Calculated properties

Calculations on the etch step (*Cl)2(*O)(*OH)TiCl2 → the surface without it + TiCl4(g) (TiCl4 leaving; once the site has reacted with 4 HCl) on pristine (101) facet of anatase TiO2 (lateral cell area of 1.16 nm²) with r2SCAN+rVV10 (remark: the saddle covers only part of the step; the saddle may be that of another motion) yield a Ti-O distance at the transition state, a bond that the reaction breaks, shorter of two of 3.74 Å, a Ti–O distance at the saddle point, longer of two bonds broken by the reaction of 5.26 Å, a Cl-Ti distance at the transition state, a bond that the reaction breaks, shorter of two of 3.06 Å, a Cl–Ti distance at the saddle point, longer of two bonds broken by the reaction of 5.69 Å and a lower-bound estimate of the imaginary harmonic frequency at the transition state of 17 1/cm.